PBEsol predicts that InGa4AlAs6 (space group R3) (at the lattice parameters of InGa4AlP6) has a mean NN distance of 2.372 Å and an avg. NN distance at the As site (4 neighbors) of 2.391 Å.
r2SCAN predicts that Ge3SiO8 (space group P2) (+1% biaxial strain in the (001) plane, other dimensions held) has a mean NN distance of 1.831 Å, a d_min(Ge–first shell) of 1.853 Å and a first-shell Ge bond distance (max.) of 1.983 Å.